Calculated properties

crystal; system; method; remark; average O 1s XPS binding-energy shift (initial-state approximation, referenced to the same atoms without the defect) [eV]
InGaZnO4 in the amorphous phase; "12 non-hydroxyl O atoms (those within 4 Å of the defect) at interstitial H (charge -1; as a hydroxyl; nearest metals Ga at 2.2 Å, Zn at 2.3 Å, Ga at 2.7 Å, Ga at 2.7 Å and In at 3.0 Å)"; r²SCAN; "not checked against measurements; a learned potential made the glass; metals trap two of the electrons, and in HSE06 such forms are almost never as stable as charge +1; without the cell's charged background, about 0.2 eV higher per unit of positive charge"; -0.11